crystal & space group & system & theory & remark & result \\
\hline
Fe$_{4}$HfMo & F-43m, No. 216 & - & PBEsol+DMFT & - & maximum long-time d-shell magnetic moment in the paramagnetic phase 0.643 μ_B; max. instantaneous d moment 1.917 μ_B \\
AlCoTiV & - & thin (110)-oriented layer, thickness ≈ 8 Å, Ga substituted for the outermost Al & PBEsol+DMFT & - & maximum long-time d-shell magnetic moment in the paramagnetic phase 2.636 μ_B; max. instantaneous d moment 3.016 μ_B \\
TaVGe & P-62m & - & PBEsol+DMFT & - & maximum long-time d-shell magnetic moment in the paramagnetic phase 0.639 μ_B; max. instantaneous d moment 1.950 μ_B; quasiparticle mass enhancement 1.481 \\
AgCCrY$_{2}$ & P4/mmm, No. 123 & Mg dopant on an Ag site, 1/6 substitution & PBEsol+DMFT & - & maximum long-time d-shell magnetic moment in the paramagnetic phase 2.549 μ_B; max. instantaneous d moment 3.000 μ_B \\
AlCo$_{2}$Hf$_{2}$InIr$_{2}$ & P-4m2, No. 115 & Zn dopant on a Co site, 1/8 substitution & PBEsol+DMFT & - & maximum long-time d-shell magnetic moment in the paramagnetic phase 0.824 μ_B; max. instantaneous d moment 1.551 μ_B \\
FeY$_{4}$Zn$_{3}$ & P4/mmm, No. 123 & neutral antisite Zn on the Y sublattice (8-fold site), 32-atom supercell & PBEsol+DMFT & - & maximum long-time d-shell magnetic moment in the paramagnetic phase 1.990 μ_B; max. instantaneous d moment 2.412 μ_B \\
Fe$_{4}$InTi & F-43m, No. 216 & - & PBEsol+DMFT & - & maximum long-time d-shell magnetic moment in the paramagnetic phase 1.301 μ_B; max. instantaneous d moment 2.149 μ_B \\
MoTa$_{2}$ & P4/mmm, No. 123 & - & PBEsol+DMFT & - & maximum long-time d-shell magnetic moment in the paramagnetic phase 0.077 μ_B; max. instantaneous d moment 1.724 μ_B; quasiparticle mass enhancement 1.040 \\
Sr2Cu3O5 & Cmmm & C substituting for O (site 1 of 3), 20% C & PBEsol+DMFT & - & maximum long-time d-shell magnetic moment in the paramagnetic phase 0.252 μ_B; max. instantaneous d moment 0.855 μ_B \\
Heusler AlCo$_{2}$Zr & - & Pb dopant on an Al site, 1/8 substitution & PBEsol+DMFT & - & maximum long-time d-shell magnetic moment in the paramagnetic phase 0.485 μ_B; max. instantaneous d moment 1.450 μ_B \\
N$_{4}$TiVZr & Cmc2$_{1}$, No. 36 & - & PBEsol+DMFT & - & maximum long-time d-shell magnetic moment in the paramagnetic phase 0.188 μ_B; max. instantaneous d moment 1.613 μ_B; quasiparticle mass enhancement 1.220 \\
CoRhSnTi & F-43m, No. 216 & - & PBEsol+DMFT & not the ground state & maximum long-time d-shell magnetic moment in the paramagnetic phase 1.160 μ_B; max. instantaneous d moment 1.626 μ_B \\
tetragonal lead titanium oxide & P4mm, No. 99 & Ru dopant on a Pb site, 1/8 substitution & PBEsol+DMFT & - & maximum long-time d-shell magnetic moment in the paramagnetic phase 1.887 μ_B; max. instantaneous d moment 2.135 μ_B \\
RuPtNi2Al2 & P4mm & - & PBEsol+DMFT & - & maximum long-time d-shell magnetic moment in the paramagnetic phase 0.244 μ_B; max. instantaneous d moment 1.526 μ_B; quasiparticle mass enhancement 1.222 \\
B$_{2}$CrW & I4$_{1}$md, No. 109 & - & PBEsol+DMFT & - & maximum long-time d-shell magnetic moment in the paramagnetic phase 0.249 μ_B; max. instantaneous d moment 1.891 μ_B; quasiparticle mass enhancement 1.197 \\
MnSbTi & P4/nmm, No. 129 & - & PBEsol+DMFT & - & maximum long-time d-shell magnetic moment in the paramagnetic phase 0.314 μ_B; max. instantaneous d moment 1.958 μ_B; quasiparticle mass enhancement 1.374 \\
double perovskite Ca$_{2}$FeO$_{6}$Sb & - & neutral He interstitial, 40-atom supercell & PBEsol+DMFT & not the ground state & maximum long-time d-shell magnetic moment in the paramagnetic phase 4.703 μ_B; max. instantaneous d moment 4.731 μ_B \\
Cr$_{2}$SnTe$_{4}$ & I4$_{1}$/amd, No. 141 & neutral antisite Te on the Cr sublattice, 28-atom supercell & PBEsol+DMFT & - & maximum long-time d-shell magnetic moment in the paramagnetic phase 3.781 μ_B; max. instantaneous d moment 3.940 μ_B \\
As$_{4}$Cu$_{2}$Fe$_{2}$Sr$_{3}$ & P-3m1, No. 164 & - & PBEsol+DMFT & - & maximum long-time d-shell magnetic moment in the paramagnetic phase 2.594 μ_B; max. instantaneous d moment 2.797 μ_B \\
BaCaNi$_{2}$Si$_{2}$ & P4mm, No. 99 & - & PBEsol+DMFT & - & maximum long-time d-shell magnetic moment in the paramagnetic phase 0.062 μ_B; max. instantaneous d moment 0.970 μ_B \\
AgNiO$_{2}$ (silver nickelate) & C2/m, No. 12 & (100) surface plane, thickness t = 5.2 Å & PBEsol+DMFT & - & maximum long-time d-shell magnetic moment in the paramagnetic phase 1.100 μ_B; max. instantaneous d moment 1.419 μ_B \\
OTi$_{6}$ & Cmmm, No. 65 & - & PBEsol+DMFT & - & maximum long-time d-shell magnetic moment in the paramagnetic phase 0.160 μ_B; max. instantaneous d moment 1.657 μ_B; quasiparticle mass enhancement 1.255 \\
Pt7Sn & Fm-3m & Pd substituting for Pt (next to 12 Pt), 1 in 28 & PBEsol+DMFT & - & maximum long-time d-shell magnetic moment in the paramagnetic phase 0.086 μ_B; max. instantaneous d moment 0.789 μ_B \\
Mn4Co3Ni & I4/mmm & (100) surface, 4.0 Å film & PBEsol+DMFT & - & maximum long-time d-shell magnetic moment in the paramagnetic phase 3.663 μ_B; max. instantaneous d moment 3.790 μ_B \\